When a surface O atom (bonded to Si, and to In of the adsorbate; 0.8 Å below the adsorbate-free surface's top heavy atom) beside reacted InMe3 (split into C2H6In (on O) and CH3 (on Si)) on dried amorphous SiO2 surface with strained, exposed Si and a free OH density of 1.4 nm⁻² (0.69 nm⁻² coverage) is calculated with PBEsol ΔSCF on r2SCAN+rVV10 geometries (remark: its lab check passed, but had no case like this; one small patch, and a learned potential made the glass; the surface is metastable, as it has a lower form; other products may be lower), the O 1s BE (vs. E_vac of the adsorbate-free surface, one-point calibration to experiment) is 536.14 eV and the O 1s binding energy shift relative to the substrate peak is -2.04 eV.
We ran r2SCAN ΔSCF on r2SCAN+rVV10 geometries on a surface O atom (bonded to H and 2 Zn, and to Mg of the adsorbate; 0.3 Å below the adsorbate-free surface's top heavy atom; one of 2 alike) beside intact adsorbed MgCp2 on amorphous InGaZnO4 surface with OH at an areal density of 6.9 nm⁻² (0.86 nm⁻² coverage) (remark: its lab check passed, but had no case like this; one small patch, and a learned potential made the glass; the surface is metastable, as it has a lower form; partly dissociated, with a bond stretched by over 18%; a bond of the surface opens) and found that its O 1s BE (vs. E_vac of the adsorbate-free surface, one-point calibration to experiment) is 536.40 eV, its O 1s binding energy shift relative to the substrate peak is 1.85 eV, its O 1s XPS shift due to initial-state effects, measured from the substrate's own peak is 0.56 eV and its final-state contribution to the O 1s core-level shift relative to the substrate peak is 1.29 eV.
When an O atom (bonded to C, and to Al of the surface) of intact adsorbed acetic acid on non-crystalline Al2O3 carrying 7.2 fluorine atoms per nm² of surface (0.90 nm⁻² coverage) is calculated with r2SCAN ΔSCF on r2SCAN+rVV10 geometries (remark: its lab check passed, but had no case like this; one small patch, and a learned potential made the glass; the surface is metastable, as it has a lower form), the O 1s BE (vs. E_vac of the adsorbate-free surface, one-point calibration to experiment) is 540.08 eV, the O 1s binding energy shift relative to the substrate peak is 2.36 eV, the O 1s XPS shift due to initial-state effects, measured from the substrate's own peak is 1.53 eV and the final-state contribution to the O 1s core-level shift relative to the substrate peak is 0.83 eV.
When a surface O atom (bonded to 3 Hf, and to Hf of the adsorbate; 1.3 Å below the adsorbate-free surface's top heavy atom) beside reacted HfCl4 (split into Cl3Hf (on Hf and O) and Cl (on Hf)) on monoclinic HfO2(-111) hydroxylated to 2.3 bridged and 2.3 terminal OH groups/nm² (0.76 nm⁻² coverage) is calculated with PBEsol ΔSCF on r2SCAN+rVV10 geometries (remark: its lab check passed, but had no case like this; other products may be lower), the O 1s BE (vs. E_vac of the adsorbate-free surface, one-point calibration to experiment) is 535.80 eV and the O 1s binding energy shift relative to the substrate peak is 0.45 eV.
We ran RPBE ΔSCF on r2SCAN+rVV10 geometries on an O atom (bonded to C and Si, and to 2 Mo of the surface) of intact adsorbed Si(OEt)4 on bare Mo(110) (coverage 0.89 per nm²) (remark: its lab check passed, but had no case like this; partly dissociated, with a bond stretched by over 18%) and found that its Fermi-referenced O 1s XPS binding energy calibrated to a single measured peak is 531.97 eV.
When the mean line of the regular O atoms 3 to 5.5 Å from the metal in the amorphous ZrO2 in a stack of amorphous ZrO2 layer between (001)-oriented TiN electrodes is calculated with LAK ΔSCF on r2SCAN geometries (remark: one small model of the interface; the stack has a lower, rebuilt form; the oxide's binding energies are probably too high), the XPS binding energy of O 1s with respect to the Fermi level, calibrated to a single experimental line is 530.83 eV.
When an O atom (bonded to N, and to Ti of the surface) of intact adsorbed N2O on bare TiN(100) (coverage 0.86 per nm²) is calculated with RPBE ΔSCF on r2SCAN+rVV10 geometries (remark: its lab check passed, but had no case like this; at best metastable, as a reacted form is lower), the Fermi-referenced O 1s XPS binding energy calibrated to a single measured peak is 531.44 eV.